Simulation summary

formula  system  functional  remark  weakest principal phosphorus-31 hyperfine coupling [MHz]  middle principal phosphorus-31 HFC value by magnitude [MHz]  ³¹P principal hyperfine coupling constant (largest in magnitude) [MHz]
zinc-blende GaP  gallium vacancy adjacent to oxygen at the phosphorus position, charge -1, spin 1/2, about C1 symmetry, nucleus: P with 4 Ga at 2.36 to 2.41 Å, 7.44 Å from the atom with the most spin  HSE06  the isotropic part lacks core polarization  16.6  17.4  55.0
zinc-blende InP  phosphorus vacancy adjacent to carbon at the phosphorus position, charge +1, spin 1/2, about Cs symmetry, nucleus: P with 4 In at 2.54 to 2.59 Å, 2.54 Å from the atom with the most spin, mean of 2 alike  HSE06  this charge is never the stable one; the isotropic part lacks core polarization  15.2  16.9  41.7